We ran RPBE on the (1 0 3) surface of C11b Zr₂Pd (slab: large) and found that its carbon adsorption energy calculated with the RPBE functional is 1.06 eV. We ran r²SCAN on the (011̄2) surface of SmCuO₂ (R3̄m, no. 166) and found that its surface energy is 0.8 J/m². We ran r²SCAN on LiBiS₂ (R3̄m, no. 166) (no spin) and found that its mass per unit volume is 5.40 g/cm^3 and its energy of cohesion is 3.29 eV atom⁻¹. We ran r²SCAN on LuNi₄B (P6/mmm, no. 191) and found that its ΔH_f is -0.5 eV atom⁻¹. We ran r2SCAN+rVV10 on MnNb₂O₆ (Pbcn, no. 60) and found that its rigidity modulus is 67 GPa and its Young's modulus is 175 GPa. We ran r²SCAN on EuAuIn₂ (Cmcm, no. 63) and found that its elongation of the Wulff shape is 1.09, its Wulff shape flatness is 1.06, its percentage of total facet area from the dominant form in the equilibrium morphology is 30 %, its mean surface energy of the equilibrium morphology is 0.778 J/m², its formation energy E_f of 5 nm NPs is -0.505 eV atom⁻¹ and its sphericity of the Wulff shape is 0.96. When BaNiZn₂ (Cmcm, no. 63) is calculated with r²SCAN, the rigidity modulus is 25 GPa and the Young's modulus is 64 GPa. We ran r²SCAN on the (101̄0) surface of C14 ZrOs₂ and found that its work function φ is 3.9 eV. When Y₂ScIn (P2₁/m, no. 11) is calculated with r²SCAN, the V/N is 28 Å^3/atom. When the (0 1 0) surface of LiNi₆Ga₆ (Immm, no. 71) (no spin) is calculated with r²SCAN, the surface energy is 1.4 J/m². We ran r2SCAN+rVV10 on Rbᵢ in MgHg₂Cd₂Te₅ (I4̄m2, no. 119) and found that its relaxation volume of one Rb interstitial is 37.2 Å³ and its total magnetic moment of the cell with one extra Rb atom relative to the pristine cell is 0.00 μ_B. When Ti3P-type La3Ge (P42/n) is calculated with r²SCAN, the mass per unit volume is 6.28 g/cm^3, the energy above the convex hull of competing phases is 11 meV per atom, the energy of cohesion is 4.49 eV atom⁻¹ and the total DOS at the Fermi energy is 0.76 per eV per atom. When pyrochlore Nd₂Zr₂O₇ is calculated with GGA-PBEsol, the proportion of the positive thermal expansion contribution cancelled by negative-Grüneisen phonons at 300 K in PBEsol is 0.00 %. When the (3 1 1̄) surface of Ta₂Cr₂C₃ (C2/m, no. 12) is calculated with r²SCAN (remark: on (31−1), with the saddle 0.23 eV below the gas), the energy barrier for dissociating gaseous H₂O on the surface (r²SCAN) is 0.00 eV. When SmPd₃S₄ (Pm3̄n, no. 223) is calculated with r²SCAN, the V/N is 19 Å^3/atom. We ran HSEsol on Ca₈Y₇Bi₈ZrSe₃₂ (C2/m, no. 12) and found that its calculated E_g is 0.0 eV. We ran r²SCAN on YO (R3̄m, no. 166) and found that its elongation of the Wulff shape is 1.31, its Wulff shape flatness is 1, its percentage of total facet area from the dominant form in the equilibrium morphology is 56 %, its mean surface energy of the equilibrium morphology is 0.97 J/m², its formation energy E_f of 5 nm NPs is -2.995 eV atom⁻¹ and its sphericity of the Wulff shape is 0.92. We ran r²SCAN on the (0 0 1) surface of Mg (Im3̄m, no. 229) and found that its work function φ is 3.5 eV. As measured, Mg (P63/mmc) has a work function of 3.68 eV (polycrystal, photoelectric). When MnGe(BO₃)₂ (R3̄, no. 148) is calculated with r2SCAN+U, the V/N is 9 Å^3/atom. When the (0 1 0) surface of Hf₃Se (Cmcm, no. 63) is calculated with r2SCAN+rVV10, the surface energy is 1.6 J/m². We ran band alignment in G0W0 (on r2SCAN's bands) on the (0 0 1) surface of scheelite-type SrMoO₄ and found that its G0W0 ionization potential is 8.65 eV, its EA (G0W0) is 2.45 eV, its CBM energy above the H⁺/H₂ redox level at pH 7 (G₀W₀) is 1.58 eV, its OER overpotential χ(O₂) supplied by the G₀W₀ valence band edge at pH 7 is 3.39 eV and its lower of the G0W0 driving forces for HER and OER on the most stable facet at pH 7 is 1.58 eV. We ran the study of a defect in HSE06 (with r2SCAN's lattice and size correction) on In_Ca in wollastonite (CaSiO₃) (P1̄, no. 2) and found that its donor level below the CBM (HSE06) is 2.15 eV, its acceptor transition level of the defect above the valence band maximum (HSE06) is 4.53 eV and its HSE06 trap depth of the deepest defect level, relative to the nearest band edge is 2.15 eV. When NdTa₂N₄ (Cmcm, no. 63) is calculated with r²SCAN, the rigidity modulus is 156 GPa and the Young's modulus is 391 GPa. When MgGa₂GeN₄ (I4̄2m, no. 121) is calculated with HSE06 with spin-orbit coupling where it matters, at 300 K, the HSE06 electron DOS mass is 0.22 mₑ. When a dilute Rh solute in linzhiite (FeSi₂) is calculated with r²SCAN, the enthalpy of solution of Rh is -0.82 eV, the heat of solution of rhodium at its solubility limit is 0.90 eV and the change in supercell volume due to one Rh atom is 8.5 Å³. When C₄H₆O₂N₄ (Cmcm, no. 63) is calculated with r2SCAN+rVV10, the rigidity modulus is 9 GPa and the Young's modulus is 23 GPa. We ran r2SCAN+rVV10 on the (3 1 1̄) surface of Pb₂CdTeO₆ (C2/c, no. 15) and found that its surface energy is 0.9 J/m². We ran r²SCAN on the (112̄0) surface of Mn₃Co₂ (R3̄m, no. 166) and found that its surface energy is 2.2 J/m². When the (211) surface of Y4As3 (I-43d) is calculated with r²SCAN (remark: on the second side of (211), next to Y), the energy barrier for dissociating gaseous CH₄ on the surface (r²SCAN) is 0.386 eV, the CH₄ dissociation barrier relative to the adsorbed molecule at the r2SCAN level is 0.61 eV, the r²SCAN transition state energy for dissociative chemisorption of CH₄ is 0.39 eV and the r2SCAN dissociative adsorption energy of CH₄ (adjacent fragments) is -1.39 eV. When Mg2TiRh3 (P-3m1) is calculated with r²SCAN, the calculated E_g is 0.0 eV. When LaYBi (P4/nmm, no. 129) is calculated with r²SCAN, the elongation of the Wulff shape is 1, the Wulff shape flatness is 1.31, the percentage of total facet area from the dominant form in the equilibrium morphology is 37 %, the mean surface energy of the equilibrium morphology is 0.75 J/m², the formation energy E_f of 5 nm NPs is -0.654 eV atom⁻¹ and the sphericity of the Wulff shape is 0.92. We ran HSE on CaTe2O5 (P21/c) and found that its calculated E_g is 4.7 eV.